First-principles data

Ba2AuSb [Fm-3m] | DFT-HSE06 | volume 35.5 Å³ per atom